At the PBE+D3(BJ) level, a neutral native Ge interstitial in alpha-quartz germanium(IV) oxide [P3_121] (27-atom supercell) shows a computed widest gap near the Fermi level of 2.265 eV and a computed gap between filled and empty levels of 2.265 eV. As measured, undoped GeO2 (hexagonal, quartz type, P3121) has a band gap of 6.6 eV.
At the PBE level, the (110) surface of YAuPb [F-43m] (11.9 Å film) shows a work function of 3.58 eV.
According to PBEsol, a (0 1 0)-oriented surface of IrPtSi2 [Pmc2_1] (18.1 Å thick layer) has a work function of 4.77 eV.
According to LDA, a (1 0 0)-oriented surface of lithium calcium orthosilicate [I-42m] (5.0 Å thick layer) has an electron affinity of 3.31 eV.
At the PBEsol level, the (110) surface of rock-salt YN [Fm-3m] (10.3 Å film) shows a surface energy of 2.29 J/m².
At the PET-OMAD-S (machine-learned potential) level, a Te-for-As substitution (site 1 of 2) in ordered InP0.25As0.75 [Pmm2] (1 of 12 replaced) shows a substitution energy of -0.12 eV.
According to PBEsol, RuIr2NiAl4 [Pmmm] has a density of states within about 0.4 eV of the Fermi level of 0.250 states/eV per atom, a shear modulus (Hill average) of 122.4 GPa, a Young's modulus (Hill average) of 310.0 GPa, a highest zone-centre vibration of the computed cell of 447.9 cm⁻¹, a Poisson's ratio (Hill average) of 0.266 and a longitudinal speed of sound in a polycrystal of 6.055 km/s.
At the r2SCAN level, Na3Ba3BiP2 [P-6] shows a volume of 31.4 Å³ per atom.
At the HSEsol level, GaBNP [P3m1] shows a computed band gap of 1.25 eV.
At the SevenNet-0 (machine-learned potential) level, a (1 0 0)-oriented surface of PtNiAl2 [I4/mmm] (8.3 Å thick layer) shows a surface energy of 1.04 J/m².
According to PBE, a (1 1 0)-oriented surface of Mn3Al [Fm-3m] (6.1 Å thick layer) (remark: not the ground state; doubtful: the reference from which the result counts may be unsound) has a surface energy of 1.84 J/m².
According to PBE, RuCo5 [P2/m] has a lattice constant a of 4.408 Å, a lattice constant b of 2.531 Å, a lattice constant c of 6.208 Å, a density of 9.488 g/cm³, a mean distance to the nearest neighbour of 2.493 Å and a β of the conventional cell of 90.19 °.
At the r2SCAN level, ordered AcOBr0.5Cl0.5 [P4mm] shows a density of 7.366 g/cm³, a mean distance to the nearest neighbour of 2.767 Å, a mean distance from Cl to its 13 nearest neighbours of 3.453 Å and a mean distance from Br to its 13 nearest neighbours of 3.494 Å.
According to PBEsol, a S-for-Te substitution (next to 6 In) in In2GaTe3 [P-3m1] (1 of 12 replaced) has a density of states within about 0.4 eV of the Fermi level of 0.410 states/eV per atom.
At the PBE+D3 level, a neutral native Si interstitial in Si4C3Ge [P-43m] (64-atom supercell) shows a density of states within about 0.4 eV of the Fermi level of 0.074 states/eV per atom.
At the HSE06 level, a 2D slab of berndtite (stannic sulfide) [P-3m1] (3-layer stack) shows an electron affinity of 4.97 eV. As measured, SnS2 (P-3m1) has an electron affinity of 4.16 eV (single crystal, 300 K, slight surface contamination, possible band bending, XPS and IPES).